Simulation summary

- ZnBeS2 [I-42d], gap: HSE06, wavelength: 589, thickness: 500: r²SCAN with independent particles and HSE06's gap, where absorption reaches 1 per μm photon energy at which absorption reaches 1 per μm 4.78 eV